## ordered Mg0.5Zn0.5Se(110) slab [Pna21], 10.7 Å thick
GAM results
calculated smallest direct gap: 1.969 eV

## PuPt2 [Fd-3m]
DFT-r2SCAN results
density of states within about 0.4 eV of the Fermi level: 1.591 states/eV per atom
spin polarisation near the Fermi level: 71.36 %
largest spin moment on one atom: 5.276 μB

## ZrAuAl [F-43m]
r²SCAN+D3(BJ)-ATM results
mean electron mass: 0.40 electron masses

## TiAl3-type Pd3In [I4/mmm], Co substituting for Pd (site 1 of 2), 1 in 24
DFT-r2SCAN results
lattice constant a: 4.130 Å
lattice constant c: 7.469 Å
mean distance from the doped site to its 12 nearest neighbours: 2.796 Å
change in volume per atom: -0.394 %

## ScHfIr2 [Immm]
HSE12s results
volume: 16.9 Å³ per atom

## MgZnIn4O8 [R3m], cadmium atom occupying an indium lattice site (4-fold site), Cd doping level: 25%
DFT (LDA) results
net spin moment of the cell: 0.991 μB
largest spin moment on one atom: 0.136 μB

## Lu3TaO7 [C2221], titanium atom occupying a lutetium lattice site (7-fold site), 1 out of 12
DD-RSH-CAM results
calculated widest gap near the Fermi level: 4.688 eV
calculated gap between filled and empty levels: 4.688 eV
net spin moment of the cell: 1 μB
largest spin moment on one atom: 0.765 μB

## cubic potassium bismuthate [Pn-3], neutral vacant oxygen site (2-fold site), supercell size: 60 atoms
DFT-r2SCAN results
mean outward shift of the defect site's first shell of neighbours: 0.105 Å
largest shift of a host atom: 0.206 Å

## Ga3AlP2Sb2 [R3m], (11-20) surface, 6.1 Å film
DFT-HSE06 results
remark: doubtful: it includes the strain energy of another functional's geometry
surface energy: 0.61 J/m²

## Sc4PSe2S [P2/m], neutral antisite phosphorus on the selenium sublattice (site 1 of 2), pure-element reservoirs, 32-atom supercell
rMS-RPBEl results
remark: doubtful: it includes the strain energy of another functional's geometry
defect formation energy: -0.08 eV

## K2PdS2(100) slab [Pbam], 6.8 Å thick
DFT-HSE06 results
surface energy: 0.20 J/m²

## RbBeF3 [P212121], (001) surface, 6.3 Å film
DFT-HSE06 results
calculated smallest direct gap: 8.221 eV

## CrCuAl2 [P4/mmm]
DFT-r2SCAN results
lattice constant a: 4.090 Å
lattice constant c: 3.206 Å

## TiTaRuAl5 [P4/mmm], neutral Ta-on-Al antisite (next to 8 Al and 4 Ta), 32-atom cell
DFT-r2SCAN results
density of states within about 0.4 eV of the Fermi level: 0.602 states/eV per atom

## Bi2Se3O10 [C2/c]
DFT-HSE06 results
energy of formation: -0.91 eV per atom

## NbW3Se6Te2 [Pm], neutral Li interstitial, 24-atom cell
DFT-r2SCAN results
remark: doubtful: the cells may differ in a second way, such as a distortion that only some of them made, so their differences needn't come from the stated change
density of states within about 0.4 eV of the Fermi level: 0.199 states/eV per atom

## ordered In0.5Ga0.5Se [P3m1], 2D slab, layer count 2
HSE06@PBE results
electron affinity: 4.33 eV

## KTcCl3 [Cc], neutral interstitial chlorine, supercell size: 40 atoms
r²SCAN50 results
remark: doubtful
calculated widest gap near the Fermi level: 5.154 eV

## Nb2WMoSe8 [P-6m2], neutral W-on-Nb antisite, 36-atom cell
HSE06+D3(BJ) results
density of states within about 0.4 eV of the Fermi level: 0.307 states/eV per atom

## La3VAlS7 [P63], neutral vacant lanthanum site, supercell size: 24 atoms
DFT-HSE06 results
remark: not the ground state
calculated widest gap near the Fermi level: 0.917 eV
calculated gap between filled and empty levels: 0.917 eV
net spin moment of the cell: 3 μB
largest spin moment on one atom: 1.758 μB

## NaZr2TiF11 [C2/m], neutral vacant fluorine site (site 2 of 5), supercell size: 30 atoms
DFT-HSE06 results
calculated widest gap near the Fermi level: 5.770 eV
calculated gap between filled and empty levels: 1.011 eV
net spin moment of the cell: 3 μB
largest spin moment on one atom: 1.476 μB

## WMoPtAl9 [P312]
BEEF-vdW results
density of states within about 0.4 eV of the Fermi level: 0.483 states/eV per atom

## Pb3CdSSe3 [Cm]
DFT (LDA) results
hole mass (harmonic mean over directions): 0.242 m_e

## Al6PAs3Sb2 [P3m1], neutral vacant phosphorus site, pure-element reservoirs, 48-atom supercell
r²SCAN+D4 results
defect formation energy: 3.88 eV